Au₂CaIn₂(100) slab (I4/mmm, tetragonal), 6.5 Å thin film | r2SCAN+D3(BJ)-ATM (remark: doubtful) | average DOS within approximately ±0.2 eV of the Fermi level: 0.627 states/eV per atom
iridium monoboride(001) slab (Pnma, orthorhombic), 8.1 Å thin film | SCAN+rVV10 | average DOS within approximately ±0.2 eV of the Fermi level: 0.337 states/eV per atom
GaLaNi(11-20) slab (P6₃/mmc, hexagonal), 8.5 Å thin film | MS0 | average DOS within approximately ±0.2 eV of the Fermi level: 0.819 states/eV per atom
AlLaMgNi(110) slab (Cmc2₁, orthorhombic), 11.9 Å thin film | hybrid DFT (HSE06) | average DOS within approximately ±0.2 eV of the Fermi level: 0.445 states/eV per atom
GaNi₂P(001) slab (P2₁/c, monoclinic), 7.8 Å thin film | DFT-PBEsol | average DOS within approximately ±0.2 eV of the Fermi level: 0.529 states/eV per atom
Rh2NiSn (Fm-3m), (110) surface, 8.6 Å film | DFT-PBEsol | average DOS within approximately ±0.2 eV of the Fermi level: 1.248 states/eV per atom | spin polarization near EF: -58.11 % | maximum atom-resolved spin moment: 0.723 μB
B₄RuU(010) slab (Cmmm, orthorhombic), 9.3 Å thin film | DFT-PBEsol | average DOS within approximately ±0.2 eV of the Fermi level: 1.022 states/eV per atom
LuNi (Pnma), (010) surface, 8.0 Å film | SOGGA | average DOS within approximately ±0.2 eV of the Fermi level: 0.725 states/eV per atom
IrNiY₂(100) slab (P2₁/m, monoclinic), 10.4 Å thin film | DFT (r2SCAN) | average DOS within approximately ±0.2 eV of the Fermi level: 0.551 states/eV per atom
Pt₇Ti(100) slab (I4/mmm, tetragonal), 3.9 Å thin film | hybrid DFT (HSE06) (remark: doubtful) | average DOS within approximately ±0.2 eV of the Fermi level: 0.574 states/eV per atom
CaNRhSi (P4/nmm, tetragonal) | rVV10 | average DOS within approximately ±0.2 eV of the Fermi level: 0.175 states/eV per atom
Ga₂MoNb₂(101) slab (P4/mbm, tetragonal), 6.2 Å thin film | DFT (r2SCAN) | average DOS within approximately ±0.2 eV of the Fermi level: 0.598 states/eV per atom
CoCuRu(10-10) slab (P-3m1, trigonal), 6.7 Å thin film | hybrid DFT (HSE06) (remark: doubtful: the run may have ended in a false, metastable or unconverged electronic or spin state) | average DOS within approximately ±0.2 eV of the Fermi level: 0.381 states/eV per atom | spin polarization near EF: -13.55 %
Cr₂RuV₃(101) slab (P4/mmm, tetragonal), 8.3 Å thin film | hybrid DFT (HSE06) | average DOS within approximately ±0.2 eV of the Fermi level: 0.472 states/eV per atom
C₂SeTeZr₄ (P-6m2, hexagonal) | r2SCAN+SOC | average DOS within approximately ±0.2 eV of the Fermi level: 0.215 states/eV per atom
Au₂BaSn(10-10) slab (R-3m, rhombohedral), 8.2 Å thin film | rMS-RPBEl | average DOS within approximately ±0.2 eV of the Fermi level: 0.346 states/eV per atom
Ca2Au2Zn, (100) film, about 11 Å thick (on the ordered crystal's own axes), with Ba for the outermost Ca | BEEF-vdW (remark: doubtful) | average DOS within approximately ±0.2 eV of the Fermi level: 0.591 states/eV per atom
AgAlSr₂(010) slab (P2₁/m, monoclinic), 4.7 Å thin film | DFT-PBEsol | average DOS within approximately ±0.2 eV of the Fermi level: 0.895 states/eV per atom
Cu (R-3m) | WC | average DOS within approximately ±0.2 eV of the Fermi level: 0.311 states/eV per atom | Fermi-surface average of vF: 9.844 10⁵ m/s
Nb₃Ta₁₀(010) slab (P-1, triclinic), 5.4 Å thin film | DFT-PBEsol | average DOS within approximately ±0.2 eV of the Fermi level: 1.568 states/eV per atom
Ag₄PdSn(010) slab (C2/m, monoclinic), 6.4 Å thin film | r2SCAN+SOC | average DOS within approximately ±0.2 eV of the Fermi level: 0.360 states/eV per atom
GaNbZn(100) slab (P4/nmm, tetragonal), 7.3 Å thin film | DFT-PBEsol | average DOS within approximately ±0.2 eV of the Fermi level: 0.650 states/eV per atom
Cu4Al, (110) film, about 12 Å thick ({210} on the underlying cubic axes), with Ir for the outermost Cu | DFT-PBEsol | average DOS within approximately ±0.2 eV of the Fermi level: 0.478 states/eV per atom
hexagonal close-packed tin(10-11) slab, 10.2 Å thin film | DFT-PBEsol | average DOS within approximately ±0.2 eV of the Fermi level: 0.632 states/eV per atom